With r2SCAN meta-GGA, we obtain for an extra Ti atom in amorphous Ga2O3 (charge +4, mean over cells' lowest sites) (remark: this method missed its lab check; a learned potential made the glass) a minimum interatomic distance to Ti of 1.81 Å.